Calculated properties

RhAl (Pm-3m), dissolved Au, rich limits set by the pure elements or spontaneous vacancies, ignoring other compounds
functional: optB86b-vdW on r2SCAN geometries
remark: the same calculation in r2SCAN missed its lab check
Q (V_Al mechanism, equilibrium, Rh-rich, from the most stable site): 2.58 eV
activation energy for Al-vacancy-mediated diffusion at equilibrium under Al-rich conditions, referenced to the most stable site: 5.85 eV

cubic AuAl2 (purple plague) (No. 225), iron impurity atoms dissolved, chemical-potential range limited by precipitation of the pure elements or by vacancies forming spontaneously, without other compounds as competing phases
functional: RPBE on r2SCAN geometries
remark: the same calculation in r2SCAN missed its lab check; this route is in doubt
Q (V_Al mechanism, equilibrium, Au-rich, from the most stable site): 1.60 eV
activation energy for Al-vacancy-mediated diffusion at equilibrium under Al-rich conditions, referenced to the most stable site: 3.90 eV

cubic PtAl2 (platinum dialuminide) (No. 225), cobalt impurity atoms dissolved, chemical-potential range limited by precipitation of the pure elements or by vacancies forming spontaneously, without other compounds as competing phases
functional: PBEsol on r2SCAN geometries
remark: the same calculation in r2SCAN missed its lab check
Q (V_Al mechanism, equilibrium, Pt-rich, from the most stable site): 2.25 eV
activation energy for Al-vacancy-mediated diffusion at equilibrium under Al-rich conditions, referenced to the most stable site: 6.15 eV

tetragonal TiAl3 (titanium trialuminide) (No. 139), cadmium impurity atoms dissolved, chemical-potential range limited by precipitation of the pure elements or by vacancies forming spontaneously, without other compounds as competing phases
functional: RPBE on r2SCAN geometries
remark: the same calculation in r2SCAN missed its lab check; this route is in doubt
Q (V_Al mechanism, equilibrium, Ti-rich, from the most stable site): 2.45 eV
activation energy for Al-vacancy-mediated diffusion at equilibrium under Al-rich conditions, referenced to the most stable site: 2.97 eV